First-principles data

compound  space group  case  functional  remark  result  lab value
Sr4SnSiO8  F222  -  DFT (PBEsol)  -  K0 82 GPa  -
monoclinic Fe6PtNi2  C2/m  -  AM05  -  magnetization M 1.89 μ_B/atom  -
orthorhombic ordered Si0.5Ge0.25Sn0.25  Ama2  (100) facet, 6.0 Å slab, dangling bonds saturated with H  DFT (r2SCAN)  -  ionisation energy 4.90 eV  -
cassiterite (SnO2)  -  (101) facet, 5.3 Å thick layer  hybrid DFT (HSE06)  -  calculated minimum vertical band gap 2.408 eV  bulk SnO2 (rutile, P42/mnm): band gap = 3.54 eV (298 K, direct)
trigonal KScSe2  P-3m1  -  LAK  doubtful: it includes the strain energy of another functional's geometry  ΔEf -1.79 eV atom⁻¹  -
orthorhombic Ti2VSi2Ge  Cmmm  (010) facet, 12.8 Å thick layer  r2SCAN+rVV10  -  electronic density of states near the Fermi level (within about 0.2 eV) 0.573 states/eV per atom  -
tetragonal V4Cr5  I4/mmm  (110) facet, 12.2 Å thick layer  DFT (LDA)  doubtful: it includes the strain energy of another functional's geometry  surface energy σ 3.29 J/m^2  -
BaReF6  R-3m  (11-20) surface, 7.5 Å film  hybrid DFT (HSE06)  -  calculated electronic band gap 4.02 eV  -
monoclinic Mg7HgS2Te6  Pm  -  DFT (r2SCAN)  -  ΔEf -1.04 eV atom⁻¹  -
tetragonal PuOF  P4/nmm  (100) facet, 5.9 Å thick layer  DFT (r2SCAN)  doubtful: it includes the strain energy of another functional's geometry  surface energy σ 0.77 J/m^2  -
orthorhombic Cr2Se2ClI  Pmm2  two-dimensional (2D) nanosheet, 1-layer  HSEsol  -  maximum site-projected spin moment 3.136 μB  -
BaSr2Mg2In2  R-3m  (11-20) surface, 7.8 Å film  PET-MAD-S 1.6 (machine-learned potential)  -  surface energy σ 0.62 J/m^2  -